DFT results

crystal & case & functional & remark & reaction energy at infinite separation of the adsorbed species [eV] \\
\hline
decomposition CH$_{3}$CH* → CH$_{3}$* + CH* on CuAl(001) in its η2 phase (Al/Cu-terminated, axes b < c < a) & - & optB88-vdW//rev-vdW-DF2 & not checked against measurements & -0.02 \\
decomposition of adsorbed AlH(hfac) to adsorbed AlH and adsorbed hfac on Cu(111) & hfac: hexafluoroacetylacetonate & RPBE//rev-vdW-DF2 & this method puts whole depositions too far uphill & 2.25 \\
HCOOH* dissociation to HCOO* and H* on the Ru(10$\bar{1}$5) surface at a Cp precoverage of 1.8 nm⁻² & slab area 1.69 × 10⁻¹⁴ cm² per cell & optB88-vdW//rev-vdW-DF2 & not checked against measurements & -1.52 \\
reaction TaH2(NH3)Cp2* → TaH2Cp2* + NH3* on N-terminated ε-TaN(10-11) & - & r2SCAN+rVV10//rev-vdW-DF2 & this method puts whole depositions too far uphill; an adsorbate's ring lies on the surface, and has nearly left its metal & -1.56 \\
CH$_{2}$C(C)CH(a) → CH$_{2}$CC(a) + CH(a), RuAl(110), Al/Ru termination & - & RPBE//rev-vdW-DF2 & not checked against measurements & -0.52 \\
reaction Hf(N(CH3)2)2(NH2)(Cp)* → Hf(N(CH3)2)(NH2)(Cp)* + N(CH3)2* on Hf/N-terminated HfN(100) & - & r2SCAN+rVV10//rev-vdW-DF2 & this method puts whole depositions too far uphill & -0.13 \\
NiSi(010) surface step CH$_{2}$CHCHC(ad) → CHCHCHC(ad) + H(ad) (Ni/Si-terminated, cell edges b < a < c) & - & r2SCAN+rVV10//rev-vdW-DF2 & not checked against measurements; the surface itself rearranges & -0.16 \\
reaction MeCpH* → (MeCp)* + H* on Si-terminated ZrSi2(021) (axes c < a < b) & MeCpH: 1-methylcyclopentadiene & r2SCAN+rVV10//rev-vdW-DF2 & not checked against measurements & -0.12 \\